Pb2CoNpO8 (Cmmm) by r2SCAN shifted to the HSE06 gap → n(0) 2.46, optical permittivity ε_opt 6.05, refractive index n (λ = 589 nm) 2.91, optical birefringence (λ → ∞) 0.300, 589 nm birefringence 0.461, direct-transition absorption onset at α = 1 × 10⁴ cm⁻¹ 1.92 eV
Bi2ZnS4 (C2/m) by r²SCAN → shear elastic modulus 11.7 GPa, Young's modulus of elasticity 31.3 GPa, Poisson ratio (ν) 0.33, ρ_calc 6.09 g/cm³, B 31.1 GPa, universal anisotropic index 8.0
Cs2PoF6 (P-3m1) by r²SCAN → formation enthalpy -2.73 eV/atom
CdNpMoO6 (P4_2nm) by r²SCAN → distance between the nearest molybdenum and oxygen atoms 1.90 Å, distance between the nearest neptunium and oxygen atoms 2.18 Å, distance between the nearest cadmium and oxygen atoms 2.24 Å
RuInSn (P4/nmm) by r²SCAN → real part of the dielectric constant at a wavelength of 633 nm 8.3, imaginary part of the dielectric function at 633 nm 15
Sc6O (Pnma) by r²SCAN → partial DOS of Sc 3d states at EF per eV and Sc atom 0.85, partial DOS of O 2p states at EF per eV and O atom 0.033
Nb2VAlB8 (P6/mmm) by r²SCAN → mean atomic volume 8.7 A^3/atom
CsTa2S4 (Pnnm) by r2SCAN+rVV10 → CIELAB lightness L* 58, CIE a* 2, b* value -8, CIE 1976 a,b chroma 8
Cu8Au (I4/mmm) by r²SCAN → elastic constant C11 252 GPa, elastic constant C12 93.0 GPa, elastic constant C13 144 GPa, elastic constant C33 201 GPa, elastic constant C44 80.8 GPa, elastic constant C66 29.6 GPa
Ta15W (Pm-3m) by r²SCAN → ħω_p 7.85 eV, rms electron group velocity at EF 6.03 ×10⁵ m/s, resistivity–mean free path product (ρλ) 5.05 ×10⁻¹⁶ Ω m²
NbPt7 (C2/m) by r²SCAN → bulk modulus B 269 GPa
La2Pt3GeSi4 (P-4m2) by r²SCAN → partial DOS of La 5d states at EF per eV and La atom 0.39, partial DOS of La 4f states at EF per eV and La atom 0.089, partial DOS of Pt 5d states at EF per eV and Pt atom 0.15, partial DOS of Ge 4s states at EF per eV and Ge atom 0.044, partial DOS of Ge 4p states at EF per eV and Ge atom 0.11, partial DOS of Si 3p states at EF per eV and Si atom 0.25